DFT results

crystal	symmetry	system	method	remark	result	experiment
Nd2Tb4O8(O2)	C2/m	-	r²SCAN	-	density ρ 7.98 g/cm³; E_hull (compound itself excluded from the hull) 44 meV per atom	-
tetragonal pentavanadium trisilicide	-	-	r²SCAN	-	density ρ 5.48 g/cm³; E_hull (compound itself excluded from the hull) -74 meV per atom; cohesive energy (E_coh) 5.28 eV atom⁻¹; Fermi-level density of states 0.58 per eV per atom	density 5.321 g/cm³ (X-ray)
Zr2Cr3Si5	P-4m2, #115	-	r²SCAN	-	density ρ 5.27 g/cm³; E_hull (compound itself excluded from the hull) 221 meV per atom; cohesive energy (E_coh) 4.83 eV atom⁻¹; Fermi-level density of states 0.51 per eV per atom	-
Mn3GeB	Pm-3m, #221	(210) face	r²SCAN	perhaps lowered by a distortion	γ_surf 1.48 J/m²	-
Co5Ni2In11	F222, #22	-	r²SCAN	-	modulus of rigidity (G) 38 GPa; Young modulus 101 GPa	-
CoTi2O4	I4_1/a, #88	-	r²SCAN+U	-	modulus of rigidity (G) 49 GPa; Young modulus 135 GPa	-
CsZr3F13	P6_3mc, #186	(10-12) face	r²SCAN+rVV10	perhaps lowered by a distortion	γ_surf 0.48 J/m²	-
Co3Cu5	R-3m	-	r²SCAN	-	modulus of rigidity (G) 70 GPa; Young modulus 185 GPa	-